- Pd3InCdSi in R3m, no. 160: HSE03 calculated VBM–CBM gap 0.00 eV
- Al3TaTi2 in Pmmm, no. 47: HSE12s calculated VBM–CBM gap 0.00 eV
- tetrachloroplumbane (PbCl4) in C2/c, no. 15, pressure: 1.5 GPa: DD-r2SCANH calculated VBM–CBM gap 3.73 eV
- Be2Zn2SeS3 in Cm: HSE06 calculated VBM–CBM gap 3.92 eV